Simulation summary

FeRhCoSi (F-43m), +2% uniaxial strain along [001], other dimensions held by GGA-PBEsol => total magnetic moment per atom 1.20 μ_B/atom
BaSr3C8 (C2) by r2SCAN meta-GGA => average ε$_{∞}$ 3.372, orientationally averaged refractive index in the long-wavelength limit 1.836
ZrPd$_{2}$Zn$_{3}$ (P4mm, #99) by HSE06 hybrid DFT => calculated electronic band gap 0.00 eV
Ag2Ga3Al3 (R32) by PET-OMAD-S (machine-learned potential) => VRH shear modulus G 13.68 GPa, Hill Young's modulus E$_{H}$ 38.59 GPa, elastic modulus C$_{11}$ 90.93 GPa, elastic modulus C$_{12}$ 60.53 GPa, elastic modulus C$_{13}$ 64.96 GPa, elastic modulus C$_{33}$ 84.85 GPa
ordered Ta$_{5}$Mo$_{0.5}$W$_{0.5}$ (C2/m, #12), (001) plane strained biaxially by +1.5%, remaining dimensions unchanged by PET-MAD-S 1.6 (machine-learned potential) => strain energy 7.880 meV atom⁻¹, average of the two in-plane principal stresses (tension taken as positive) 4.721 GPa
ReVS3Se (P3m1) by r2SCAN+D3(BJ) => E$_{f}$ -0.71 eV atom⁻¹
HfPt2S5Se (P3m1) by r2SCAN+D3(BJ) => electron effective mass m* 0.49 m_0
GaAl$_{4}$N$_{2}$As$_{3}$ (R3m, #160) by HSE06 hybrid DFT => mean density of states in a window of roughly ±0.2 eV centred on E$_{F}$ 0.026 states/eV per atom